formula & space group & case & theory & effective POP energy [meV] & longitudinal elastic constant supplied to AMSET [GPa] \\
\hline
Cd2SiO4 & Fd-3m & temperature: 300, carriers: electrons, doping: 19 & r²SCAN & 56 & 251 \\